Computed values

Compound, Symmetry, Theory, Volume [Å³ per atom]
GaAlP2, R3m, MACE-MPA-0 (machine-learned potential), 21